First-principles data

Cr on Al's site in V2AlC (P63/mmc) was studied in PBEsol on r2SCAN geometries (remark: not checked against measurements), where its solution energy of Cr relative to bulk Cr and bulk Al equals 1.62 eV.

Ni-site Co in NiSi$_2$ (No. 225) was studied in PBEsol on r2SCAN geometries (remark: not checked against measurements), where its solution energy of Co relative to bulk Co and bulk Ni equals -0.72 eV.

an excess Ge atom in non-crystalline ZrO$_2$ (charge state +4, E$_F$ at midgap, averaged over the lowest-energy site of each cell) was studied in r2SCAN+rVV10 on r2SCAN geometries (remark: not checked against measurements; a learned potential made the glass), where its solution energy with respect to elemental bulk Ge equals -0.45 eV and its E$_{sol}$ (ref. free Ge atom) equals -4.51 eV.

Within optB86b-vdW on r2SCAN geometries, Nb-site Ca in NbC (No. 225) (remark: not checked against measurements) is found to have a solution energy of Ca relative to bulk Ca and bulk Nb of 1.98 eV.

In on Mo's site in MoN (Pnma) (rich limits set by the pure elements or spontaneous vacancies, ignoring other compounds) was studied in RPBE on r2SCAN geometries (remark: not checked against measurements; the perfect host can distort, which makes this less sure), where its defect formation energy of dissolved In, Mo-rich chemical potentials, bulk In reference equals 3.34 eV and its defect formation energy of dissolved In, N-rich chemical potentials, bulk In reference equals 2.90 eV.

N-site In in Nb$_4$N$_3$ (No. 139) (most stable of the symmetry-inequivalent sites, chemical-potential limits from the pure elements or the onset of spontaneous vacancies, other compounds neglected) was studied in PBEsol on r2SCAN geometries (remark: not checked against measurements), where its defect formation energy of dissolved In, Nb-rich chemical potentials, bulk In reference equals 7.41 eV and its defect formation energy of dissolved In, N-rich chemical potentials, bulk In reference equals 10.12 eV.

an excess V atom in non-crystalline Mo$_2$C (seeded in the largest open-volume sites and relaxed, site-averaged) was studied in r²SCAN (remark: not checked against measurements; a learned potential made the glass), where its solution energy with respect to elemental bulk V equals 0.05 eV.

The Cr interstitial in IrSi (No. 62) was studied in optB86b-vdW on r2SCAN geometries (remark: not checked against measurements), where its Cr defect formation energy (reference: elemental bulk Cr) equals 1.73 eV.

Within r²SCAN, N-site Bi in Ti$_2$N (No. 136) (element-rich limits at μ$_i$ = μ$_i$(pure element) or where a vacancy formation energy reaches zero, other compounds neglected) (remark: not checked against measurements) is found to have a defect formation energy of dissolved Bi, Ti-rich chemical potentials, bulk Bi reference of 6.64 eV and a defect formation energy of dissolved Bi, N-rich chemical potentials, bulk Bi reference of 11.05 eV.

Sb on C's site in TiC (Fm-3m) was studied in r²SCAN (remark: not checked against measurements), where its heat of solution of antimony (references: bulk Sb, diamond-phase carbon) equals 6.70 eV.

Ir on Si's site in Ti5Si3 (P63/mcm) was studied in optB86b-vdW on r2SCAN geometries (remark: not checked against measurements), where its solution energy of Ir relative to bulk Ir and bulk Si equals 0.79 eV.

Within r²SCAN, the Ga interstitial in Nb$_2$N (No. 162) (remark: not checked against measurements; it pushes an atom of N off its site) is found to have a Ga defect formation energy (reference: elemental bulk Ga) of 4.32 eV.

Within r²SCAN, vanadium-site Ir in V$_2$N (No. 162) (element-rich limits at μ$_i$ = μ$_i$(pure element) or where a vacancy formation energy reaches zero, other compounds neglected) (remark: not checked against measurements) is found to have a defect formation energy of dissolved Ir, V-rich chemical potentials, bulk Ir reference of 2.79 eV and a defect formation energy of dissolved Ir, N-rich chemical potentials, bulk Ir reference of 1.14 eV.

Fluorine trapped by the phosphorus vacancy in MoP (No. 187) (F coordinated by 6 Mo and 1 P, vacancy formation energy included, F referenced to F$_2$ gas and removed P to elemental P) was studied in r2SCAN+rVV10 on rescaled r2SCAN geometries (remark: not checked against measurements), where its solution energy without ZPE correction equals 1.00 eV and its dissolution energy with r2SCAN zero-point correction equals 1.01 eV.

Sc-site Ta in ScAl (No. 221) (element-rich limits at μ$_i$ = μ$_i$(pure element) or where a vacancy formation energy reaches zero, other compounds neglected) was studied in RPBE on r2SCAN geometries (remark: not checked against measurements), where its defect formation energy of dissolved Ta, Sc-rich chemical potentials, bulk Ta reference equals 1.34 eV and its defect formation energy of dissolved Ta, Al-rich chemical potentials, bulk Ta reference equals 0.47 eV.

Interstitial O in Ti3SiC2 (P63/mmc) (most stable site, O takes a site of C and pushes that atom out, O next to 6 Ti, host C displaced off the lattice sites, O taken from H2O with release of H2) was studied in r²SCAN (remark: not checked against measurements; the lowest interstitial has a host atom off its site, which may take a high barrier to reach), where its solution energy without ZPE correction equals -0.25 eV and its dissolution energy including zero-point vibrational energy equals -0.48 eV.

Si-site Ca in TiSi$_2$ (No. 63) (energetically preferred site among the inequivalent ones) was studied in optB86b-vdW on r2SCAN geometries (remark: not checked against measurements), where its solution energy of Ca relative to bulk Ca and bulk Si equals 2.39 eV.

Ti-site Ge in Ti$_2$CN (No. 141) (alloy with ordered site occupancies) was studied in r²SCAN (remark: not checked against measurements), where its solution energy of Ge relative to bulk Ge and bulk Ti equals 5.92 eV.

an extra Rh atom in amorphous GeS2 (charge 0, mean over cells' lowest sites) was studied in DD-PBE0 on r2SCAN geometries (remark: not checked against measurements; a learned potential made the glass; the guest binds to a flaw of the glass in some cells; the glass settled further in some cells), where its E$_{sol}$ (ref. free Rh atom) equals -4.95 eV.

Within r²SCAN, Ta-site Bi in TaC (No. 225) (remark: not checked against measurements) is found to have a solution energy of Bi relative to bulk Bi and bulk Ta of 8.03 eV.

an excess Au atom in non-crystalline SiO$_2$ (net charge 0, mean of per-cell minimum-energy sites) was studied in PBEsol on r2SCAN geometries (remark: not checked against measurements; a learned potential made the glass), where its solution energy with respect to elemental bulk Au equals 3.53 eV and its E$_{sol}$ (ref. free Au atom) equals -0.20 eV.

Ge on Mo's site in Mo3Si (Pm-3n) was studied in PBEsol on r2SCAN geometries (remark: not checked against measurements), where its solution energy of Ge relative to bulk Ge and bulk Mo equals 1.91 eV.

Within optB86b-vdW on r2SCAN geometries, Sb on N's site in TiN (Fm-3m) (remark: not checked against measurements) is found to have a solution energy of Sb relative to bulk Sb and N$_2$ of 10.86 eV.

Ir interstitial in a-SiOCN with 11% H (charge state +2, E$_F$ at midgap, averaged over the lowest-energy site of each cell) was studied in HSE06 on r2SCAN geometries (remark: not checked against measurements; the glass is a bond-switching model), where its E$_{sol}$ (ref. free Ir atom) equals -0.57 eV.

Within RPBE on r2SCAN geometries, Zr on Ir's site in IrO2 (P42/mnm) (rich limits set by the pure elements or spontaneous vacancies, ignoring other compounds) (remark: not checked against measurements) is found to have a defect formation energy of dissolved Zr, Ir-rich chemical potentials, bulk Zr reference of -6.86 eV and a defect formation energy of dissolved Zr, O-rich chemical potentials, bulk Zr reference of -8.69 eV.

an extra Sn atom in OSG (SiCOH) with a CH3:Si ratio of 1:3 (net charge 0, mean of per-cell minimum-energy sites) was studied in r²SCAN (remark: not checked against measurements; the glass is a bond-switching model), where its solution energy with respect to elemental bulk Sn equals 2.20 eV and its E$_{sol}$ (ref. free Sn atom) equals -0.92 eV.

Rh-site Sn in RhAl (No. 221) was studied in PBEsol on r2SCAN geometries (remark: not checked against measurements; may not be converged with the cell's size), where its solution energy of Sn relative to bulk Sn and bulk Rh equals 4.79 eV.

an extra Y atom in hydrogenated amorphous silicon, with 10% H (charge +1, Fermi level at mid-gap, mean over cells' lowest sites) was studied in DD-PBE0 on r2SCAN geometries (remark: not checked against measurements; a learned potential made the glass; the glass settled further in some cells), where its E$_{sol}$ (ref. free Y atom) equals -5.22 eV.

an excess La atom in non-crystalline Ta$_{50}$C$_{25}$N$_{25}$ (seeded in the largest open-volume sites and relaxed, site-averaged) was studied in PBEsol on r2SCAN geometries (remark: not checked against measurements; a learned potential made the glass; an estimate, as the glass settled further at some sites), where its solution energy with respect to elemental bulk La equals 0.15 eV.

Within RPBE on r2SCAN geometries, Zr-site Bi in ZrC (No. 225) (remark: not checked against measurements) is found to have a solution energy of Bi relative to bulk Bi and bulk Zr of 7.56 eV.

Y_i in a-C:H with 36 at.% H (charge state +1, E$_F$ at midgap, averaged over the lowest-energy site of each cell) was studied in DD-PBE0 on r2SCAN geometries (remark: not checked against measurements; the glass is a bond-switching model; an electronic state is unsure; the glass settled further in some cells), where its E$_{sol}$ (ref. free Y atom) equals -3.99 eV.

Within RPBE on r2SCAN geometries, the Na interstitial in Ni$_2$Si (No. 62) (remark: not checked against measurements; the whole cell distorts, so it may depend on the cell's size; it pushes an atom of Ni off its site) is found to have a Na defect formation energy (reference: elemental bulk Na) of 4.93 eV.